Computed values

Within r²SCAN+rVV10, CH4FMgNa3O7P2 (P21/m) is found to have a calculated minimum direct band gap of 5.69 eV.
Within DFT-HSE06, Cs3U2SCl10 (I4/mmm) is found to have a calculated minimum direct band gap of 1.14 eV.
Within r²SCAN+rVV10, Rb2NaAmBr6 (Fm-3m) is found to have a calculated minimum direct band gap of 0.54 eV and a calculated band gap including spin-orbit coupling of 0.36 eV.
Within DFT-HSE06, HgAuBr4 (C2/c) is found to have a calculated minimum direct band gap of 1.45 eV.